Calculated properties

* PdP2S6 (C2): PET-MAD-S 1.6+D3(BJ) (machine-learned potential) enthalpy of formation -0.3 eV/atom
* Zr4NiPtGe2Si2 (Cm): LDA (remark: doubtful: it includes the strain energy of another functional's geometry) enthalpy of formation -1.0 eV/atom
* Sc3Pt2In (P4/mmm): SG4 (remark: doubtful: it includes the strain energy of another functional's geometry) enthalpy of formation -0.9 eV/atom
* Ga4Al3InAs4Sb4 (Cm): PBEsol enthalpy of formation 0.0 eV/atom